1. wurtzite AlN [P6_3mc], Ge_{Al}–Y_{Al}, charge 0, spin 1/2, about C1 symmetry, nucleus: N with 2 Al at 1.83 to 1.84 Å, 1 Ge at 1.91 Å and 1 Y at 2.19 Å, 1.91 Å from the atom with the most spin: HSE06 (remark: this charge is never the stable one; the sign means little, as η is near 1) ¹⁴N nuclear quadrupole coupling constant -2.07 MHz, EFG asymmetry (V_xx − V_yy)/V_zz 0.91